First-principles data

Q: What does PET-OMat-S (machine-learned potential) give for Cd₂S₅TeZn₄ (P3, #143) (biaxially strained by -4.5% in the (0001) plane)?
A: The energy relative to the unstrained structure is 36.28 meV atom⁻¹ and the mean in-plane stress (negative in compression) is -5.771 GPa.

Q: What does r²SCAN give for Cr₂Ta₅V (I4/mmm, #139) ((110) in-plane biaxial strain of +4.5%, no out-of-plane cell relaxation)?
A: The energy relative to the unstrained structure is 81.34 meV atom⁻¹ and the mean in-plane stress (negative in compression) is 16.80 GPa.

Q: What does PET-OMat-S (machine-learned potential) give for AlBN₂ (P-4m2, #115) (biaxially strained by +3% in the (110) plane)?
A: The energy relative to the unstrained structure is 20.66 meV atom⁻¹ and the mean in-plane stress (negative in compression) is 12.95 GPa.

Q: What does MACE-MPA-0 (machine-learned potential) give for Se₅Sn₇Te₂ (R-3m, #166) (under +3.38% shear between [0001] and [1-100])?
A: The energy relative to the unstrained structure is 3.411 meV atom⁻¹ and the shearing stress (τ) is 1.102 GPa.

Q: What does r²SCAN give for In₃Mg₂ (R-3m, #166) (biaxially strained by -1.5% in the (11-20) plane) (remark: doubtful)?
A: The energy relative to the unstrained structure is 2.884 meV atom⁻¹.

Task: estimate the SevenNet-l3i5 (machine-learned potential) result for L10 MnPt (uniaxial strain ε = +1.5% along [100]).
Answer: energy relative to the unstrained structure 0.591 meV atom⁻¹ and σ (uniaxial, tension positive) 0.789 GPa

Q: What does r²SCAN give for InBi (P4/nmm) (+1.6% biaxial strain in the (110) plane)?
A: The energy relative to the unstrained structure is 2.119 meV atom⁻¹ and the mean in-plane stress (negative in compression) is 0.658 GPa.

Q: What does PET-OMat-S (machine-learned potential) give for GaN₂NiTi₄ (P-6m2, #187) (uniaxial strain ε = -0.5% along [1-100])?
A: The energy relative to the unstrained structure is 0.251 meV atom⁻¹ and the σ (uniaxial, tension positive) is -1.225 GPa.

Task: estimate the GGA-PBEsol result for Ag₇Al₃ (C2/m, #12) (under +2.25% shear between [001] and [010]).
Answer: energy relative to the unstrained structure 1.602 meV atom⁻¹ and shearing stress (τ) 1.399 GPa

Q: What does r²SCAN give for Cu2ZnGeTe4 (I-42m) (+1% biaxial strain in the (110) plane, other dimensions held)?
A: The energy relative to the unstrained structure is 1.963 meV atom⁻¹ and the mean in-plane stress (negative in compression) is 1.196 GPa.

Q: What does PET-OMat-S (machine-learned potential) give for cadmium tin phosphide chalcopyrite (under +5.4% shear between [110] and [001])?
A: The energy relative to the unstrained structure is 9.805 meV atom⁻¹ and the shearing stress (τ) is 2.213 GPa.

Task: estimate the r²SCAN result for GeO₈Zr₃ (I-42m, #121) (uniaxial strain ε = +0.8% along [001]).
Answer: energy relative to the unstrained structure 0.542 meV atom⁻¹ and σ (uniaxial, tension positive) 2.260 GPa

Q: What does GFN1-xTB (tight binding) give for AlB₅N₆ (P3m1, #156) (biaxially strained by -3.6% in the (10-10) plane)?
A: The energy relative to the unstrained structure is 45.30 meV atom⁻¹ and the mean in-plane stress (negative in compression) is -31.88 GPa.

Task: estimate the CHGNet 0.3.0 (machine-learned potential) result for Nb₃Ni₄ (I4/mmm, #139) (biaxially strained by +1.5% in the (110) plane).
Answer: energy relative to the unstrained structure 4.324 meV atom⁻¹ and mean in-plane stress (negative in compression) 3.126 GPa

Q: What does Stillinger-Weber (force field) give for Cd5S3Te2 (Imm2) (+1.5% biaxial strain in the (010) plane)?
A: The energy relative to the unstrained structure is 3.884 meV atom⁻¹ and the mean in-plane stress (negative in compression) is 1.456 GPa.

Q: What does DFT-LDA give for zinc-blende GaSb (F-43m) (-0.8% biaxial strain in the (001) plane)?
A: The energy relative to the unstrained structure is 0.987 meV atom⁻¹ and the mean in-plane stress (negative in compression) is -0.727 GPa.

Task: estimate the PET-OMat-S (machine-learned potential) result for SrFeCr2O8 (P-3m1) (+2% uniaxial strain along [11-20]).
Answer: energy relative to the unstrained structure 1.140 meV atom⁻¹ and σ (uniaxial, tension positive) 1.166 GPa

Task: estimate the MACE-MPA-0 (machine-learned potential) result for CrO (chromium(II) oxide) (P4₂/mmc, #131) (biaxially strained by -0.8% in the (001) plane) (remark: doubtful: it relaxed to a cell whose proportions differ from the given one's by over 8%).
Answer: energy relative to the unstrained structure 1.109 meV atom⁻¹ and mean in-plane stress (negative in compression) -1.720 GPa

Q: What does GGA-PBEsol give for As₂BaGe₂ (P4₂mc, #105) (under +3% shear between [001] and [100])?
A: The energy relative to the unstrained structure is 2.284 meV atom⁻¹ and the shearing stress (τ) is 0.927 GPa.

Task: estimate the CHGNet 0.3.0 (machine-learned potential) result for A15 AuV₃ (Pm-3n, #223) (uniaxial strain ε = +0.5% along [001]).
Answer: energy relative to the unstrained structure 0.104 meV atom⁻¹ and σ (uniaxial, tension positive) 0.562 GPa

Q: What does GGA-PBEsol give for Pb₃SSe₄Sn₂ (R3m, #160) (biaxially strained by -3% in the (0001) plane)?
A: The energy relative to the unstrained structure is 12.15 meV atom⁻¹ and the mean in-plane stress (negative in compression) is -2.360 GPa.

Task: estimate the r2SCAN+rVV10 result for ordered Bi₂S₀.₅Se₀.₅Te₂ (R3m, #160) (uniaxial strain ε = +2% along [11-20]).
Answer: energy relative to the unstrained structure 2.219 meV atom⁻¹ and σ (uniaxial, tension positive) 1.113 GPa

Q: What does GGA-PBEsol give for YAuO2 (P63/mmc) (+0.5% biaxial strain in the (0001) plane)?
A: The energy relative to the unstrained structure is 0.328 meV atom⁻¹ and the mean in-plane stress (negative in compression) is 0.858 GPa.

Q: What does N12 give for ordered Sn₀.₆Si₀.₄ (R3m, #160) (uniaxial strain ε = +1.6% along [11-20])?
A: The energy relative to the unstrained structure is 1.720 meV atom⁻¹ and the σ (uniaxial, tension positive) is 1.314 GPa.